Calculated properties

cubic GeTe(100) on SrAgP(10-10) by r2SCAN+rVV10 => interface separation energy 0.628 J/m2, shortest film–substrate distance 2.72 Å, interface dipole barrier 0.383 eV
I4/mcm Mo5Ge3(101) on P63/mmc Ru(0001) by r2SCAN+rVV10 => interface separation energy 4.60 J/m2, shortest film–substrate distance 2.50 Å, V_CPD -0.506 eV
P63/mmc Ti2AlN(0001) on C2/m Zn2V2O7(021) by r2SCAN+rVV10 (remark: this method failed a lab check: work of separation) => interface separation energy 4.56 J/m2
Ag2MoO4(110) on BP(110) by r2SCAN+rVV10 => interface separation energy 1.61 J/m2, shortest film–substrate distance 1.43 Å, interface dipole barrier 0.146 eV
NaHF2(01-12) on SnO2(100) by r2SCAN+rVV10 => interface separation energy 1.17 J/m2, shortest film–substrate distance 2.18 Å, interface dipole barrier -2.99 eV
Fm-3m K2SnCl6(110) on I-42d CuInSe2(110) by r2SCAN+rVV10 => interface separation energy 0.140 J/m2, shortest film–substrate distance 2.83 Å, interface dipole barrier -0.460 eV
Mg(0001) in contact with Ta2C(0001) by r2SCAN+rVV10 => work of interfacial separation per unit area 2.76 J/m2, W_adh (upper limit 2 × metal surface energy) 1.33 J/m2, wetting angle 0 degrees, interface distance d_int 2.44 Å
InGaAs2(100) [zincblende (110)] on ScAlN2(010) [wurtzite (10-10)] by r2SCAN+rVV10 => interface separation energy 1.30 J/m2, shortest film–substrate distance 2.19 Å, interface dipole barrier 2.20 eV
HfSe2(0001) on Te3SeO8(001) by r2SCAN+rVV10 => interface separation energy 0.223 J/m2, shortest film–substrate distance 3.18 Å, interface dipole barrier 0.0942 eV
TiAl(001) on Ga4GeO8(20-1) by r2SCAN+rVV10 (remark: this method failed a lab check: work of separation) => interface separation energy 1.69 J/m2
ThSe(100) on HfS2(0001) by r2SCAN+rVV10 (remark: this method failed a lab check: work of separation) => interface separation energy 1.00 J/m2
Sn(110) on Co2MnSi(211) by r2SCAN+rVV10 => interface separation energy 2.61 J/m2, shortest film–substrate distance 2.55 Å, V_CPD 0.251 eV
MgB4(101) on BP(110) by r2SCAN+rVV10 => interface separation energy 2.05 J/m2, shortest film–substrate distance 1.74 Å, interface dipole barrier -1.78 eV
Pd7Se2(001) on AlSb(100) by r2SCAN+rVV10 (remark: this method failed a lab check: work of separation) => interface separation energy 2.49 J/m2
CuAl2(101) on Ba5Sb4(001) by r2SCAN+rVV10 (remark: this method failed a lab check: work of separation) => interface separation energy 1.08 J/m2
TbMg(110) on cubic ZnS(110) by r2SCAN+rVV10 (remark: this method failed a lab check: work of separation) => interface separation energy 2.03 J/m2
TlInSe2(110) on WSe2(0001) by r2SCAN+rVV10 => interface separation energy 0.257 J/m2, shortest film–substrate distance 3.56 Å, interface dipole barrier -0.0921 eV
CdTe(110) on AgInTe2(110) by r2SCAN+rVV10 => interface separation energy 0.739 J/m2, shortest film–substrate distance 2.76 Å, interface dipole barrier -0.0860 eV
Fd-3m PrPt2(110) on Fm-3m TaN(100) by r2SCAN+rVV10 => interface separation energy 2.19 J/m2, shortest film–substrate distance 2.25 Å, V_CPD 0.453 eV
SrNb4O6(001) on Ru(10-10) by r2SCAN+rVV10 => interface separation energy 2.60 J/m2, shortest film–substrate distance 2.20 Å, V_CPD -1.85 eV
SnO(001) on CaWO4(001) by r2SCAN+rVV10 => interface separation energy 0.474 J/m2, shortest film–substrate distance 3.13 Å, interface dipole barrier -0.254 eV
NbAs(103) on Mg2Si(111) by r2SCAN+rVV10 (remark: this method failed a lab check: work of separation) => interface separation energy 1.05 J/m2
SrSe(100) on Ca4Al6O13(100) by r2SCAN+rVV10 => interface separation energy 0.945 J/m2, shortest film–substrate distance 2.38 Å, interface dipole barrier 0.910 eV
Cmcm CrB(010) on R-3m KPrTe2(10-11), fit 2 by r2SCAN+rVV10 (remark: this method failed a lab check: work of separation) => interface separation energy 1.22 J/m2
cubic GaN(111)A on Cu2HgSiSe4(110) by r2SCAN+rVV10 => interface separation energy 1.22 J/m2, shortest film–substrate distance 1.69 Å, interface dipole barrier 1.08 eV
P-3m1 PtSe2(0001) on Fdd2 Ag2O3(010) by r2SCAN+rVV10 (remark: this method failed a lab check: work of separation) => interface separation energy 1.12 J/m2
Hf5Si3(10-11) on TiSi2(111) [Fddd] by r2SCAN+rVV10 => interface separation energy 3.26 J/m2, shortest film–substrate distance 2.36 Å, V_CPD -0.928 eV
SrN6(001) on Mg2SiO4(101) by r2SCAN+rVV10 => interface separation energy 1.18 J/m2, shortest film–substrate distance 2.18 Å, interface dipole barrier 1.53 eV
cubic CdS(110) on Ga4GeO8(001) by r2SCAN+rVV10 => interface separation energy 0.442 J/m2, shortest film–substrate distance 2.37 Å, interface dipole barrier -0.149 eV
AlB2-type YSi2(10-11) on V3B2(100) by r2SCAN+rVV10 => interface separation energy 3.96 J/m2, shortest film–substrate distance 2.03 Å, V_CPD -0.104 eV
Cu(111) on ZnSiAs2(110) by r2SCAN+rVV10 (remark: this method failed a lab check: work of separation) => interface separation energy 1.89 J/m2
NaScO2(10-14) on SnO2(100), coincidence cell 2 by r2SCAN+rVV10 => interface separation energy 1.09 J/m2, shortest film–substrate distance 2.04 Å, interface dipole barrier -2.14 eV